Compound, Symmetry, Theory, Permittivity at 633 nm (ε1), Permittivity at 633 nm (ε2)
NdOsSi3, I4mm, r²SCAN, 4.5, 24
BaNi₃Sn₂, "P6₃/mmc, no. 194", r²SCAN, -0.72, 10
CaPdZnAl, "R3m, no. 160", r²SCAN, -9.1, 6.6
Sc₃PdSi₃, "C2/m, no. 12", r²SCAN, 5.0, 17
Ba₂Pt₂Ag, "Immm, no. 71", r²SCAN, 4.2, 14
Pr₃Tl, "Pm3̄m, no. 221", r²SCAN, -10, 25
PtGa₂Al, "Cmcm, no. 63", r²SCAN, 3.8, 29
americium, "P6₃/mmc, no. 194", r²SCAN, 0.57, 20
La₂PdAl, "P4/mmm, no. 123", r²SCAN, -7.0, 24
Ca₂SnN, "Cmcm, no. 63", r²SCAN, 7.0, 8.3
CuIn₂S₄, "Fd3̄m, no. 227", r²SCAN, 3.7, 0.69
Y₃Ir₂Ga, "P4/mmm, no. 123", r²SCAN, -6.6, 13
Y4SiSbTe2, P2/m, r2SCAN+rVV10, 8.0, 11
ZrTiTa₂, "F4̄3m, no. 216", r²SCAN, -3.7, 11
Ca₆CuN, "C2/m, no. 12", r2SCAN+rVV10, -4.8, 5.0
LaMgAuGa2, Imm2, r²SCAN, -3.3, 25
Y3Mg2RhIr2Zn, Amm2, r²SCAN, -2.6, 20
Mg₃ZrCu₄, "R3̄m, no. 166", r²SCAN, -7.1, 14
Ta₂MnRu, "Fm3̄m, no. 225", r²SCAN, 19, 28
ScPd₅Au₆, "Immm, no. 71", r²SCAN, -4.6, 20
MgCo4Al8, I4/mmm, r²SCAN, -1.2, 11
Pd₈CuGe₂, "Immm, no. 71", r²SCAN, -8.8, 19
Sc₂NiPt, "P4/mmm, no. 123", r²SCAN, -3.8, 7.4
MgAg₂Al, "Fm3̄m, no. 225", r²SCAN, 5.7, 29
Ca₂Mg₃Ag₄, "Cmce, no. 64", r²SCAN, -17, 7.1
V₅Mo₂Rh, "I4/mmm, no. 139", r²SCAN, -6.2, 30
PdAs₄, "P2₁/c, no. 14", r²SCAN, 6.5, 13
HfTi3C4, Pm-3m, r²SCAN, 6.1, 18
La₄AgAu₃, "Pmm2, no. 25", r²SCAN, -9.5, 12
HfZr₂Sn₂, "P4/mbm, no. 127", r²SCAN, 4.1, 19
La₃Pt₄Sb₄, "Immm, no. 71", r²SCAN, 4.2, 15
Pd8PtGe2, C2/m, r²SCAN, -8.9, 19